DFT results

GaN(0001) with 75% of a monolayer of F, counted per top Ga atom, recoil ejection of Ga from the surface, out-of-plane outward kick to Ga, recoil energy 15.05 eV, surface bonds 3 Ga-N and 2 Ga-F, 1.78 Å below the highest atom, 1.05 nm² cell, T 0 K, one MD run by r²SCAN molecular dynamics -> force pulling the Ga back (at 71.83 fs) 1.73 eV/Å, force pulling the Ga back (at 82.99 fs) 1.95 eV/Å, force pulling the Ga back (at 97.5 fs) 1.55 eV/Å, force pulling the Ga back (at 113.29 fs) 0.57 eV/Å, force pulling the Ga back (at 126.86 fs) 0.51 eV/Å